Calculations on a (001)-oriented surface of PtS<sub>2</sub> (Pa-3, No. 205) (8.7 Å slab) with MACE-MPA-0 (machine-learned potential) (remark: doubtful: the cells may differ in a second way, such as a distortion that only some of them made, so their differences needn't come from the stated change) yield a γ<sub>surf</sub> of -0.13 J m⁻².
Calculations on VNbO<sub>4</sub> (P2<sub>1</sub>/c, No. 14) with PBEsol yield a length of lattice vector a of 5.527 Å, a b-axis lattice constant of 4.702 Å, a c lattice constant of 5.538 Å, a theoretical density of 5.330 g/cm³, a mean nearest-neighbour distance of 1.974 Å and a lattice parameter β (conventional cell) of 115.9 degrees.
Calculations on ThCu<sub>2</sub>Si<sub>2</sub> (I4/mmm, No. 139) with r²SCAN yield a length of lattice vector a of 4.119 Å, a c lattice constant of 9.743 Å, a theoretical density of 8.346 g/cm³, a mean nearest-neighbour distance of 2.546 Å and a shortest interatomic distance d<sub>min</sub> of 2.387 Å. Experimentally, it has a = 4.104, c = 9.864 Å (ThCr2Si2 type, X-ray diffraction).
With revPBE+D3(BJ), we obtain for a (001)-oriented surface of rutile SnO<sub>2</sub> (P4<sub>2</sub>/mnm, No. 136) (9.7 Å slab) a γ<sub>surf</sub> of 2.12 J m⁻².
Calculations on a (010)-oriented surface of GaAl<sub>3</sub>N<sub>4</sub> (Cm, No. 8) (6.3 Å slab) with PBEsol yield an electron affinity (EA) of 3.37 eV.
With PBEsol, we obtain for a (001)-oriented film of RuPt<sub>4</sub> (film thickness ~14 Å, {110}-oriented with respect to the parent cubic axes, Ni in place of the outermost Pt) an electronic density of states near the Fermi level (within about 0.2 eV) of 1.327 states/eV per atom.
Calculations on Li<sub>2</sub>Ga<sub>2</sub>AlGe (P1, No. 1) with PBE yield a V/N of 18.2 Å³ per atom.
With PBE, we obtain for a neutral silicon-on-germanium antisite (next to 4 Ge) in Ge<sub>2</sub>Si (Cm, No. 8) (in the germanium-rich limit, using a cell of 30 atoms) a ΔE<sub>f</sub> of -0.01 eV.
With PBE+D3(BJ), we obtain for In<sub>2</sub>SeS (P-3m1, No. 164) a length of lattice vector a of 3.946 Å, a c lattice constant of 16.39 Å, a theoretical density of 5.119 g/cm³, a mean nearest-neighbour distance of 2.592 Å and an average layer-to-layer distance of 8.196 Å.
Calculations on O substituting for Br in Cd2Cl3Br (P3m1) (1 in 4) with r2SCANh+D4 yield a theoretical electronic gap between occupied and empty levels of 2.273 eV, a net spin magnetization integrated over the cell of 1 Bohr magnetons and a maximum spin magnetic moment on a single atom of 0.873 Bohr magnetons.
With PBEsol, we obtain for a (10-10)-oriented surface of TiCrC<sub>2</sub> (R-3m, No. 166) (5.1 Å slab) (remark: doubtful: it includes the strain energy of another functional's geometry) a γ<sub>surf</sub> of 3.33 J m⁻².
Calculations on a neutral silicon monovacancy in Ge<sub>3</sub>Si (C2/m, No. 12) (+0.8% equibiaxial strain in (100) ∥ cubic {111}, supercell size: 32 atoms, μ at the Si-rich limit) with PBEsol yield a ΔE<sub>f</sub> of 2.56 eV.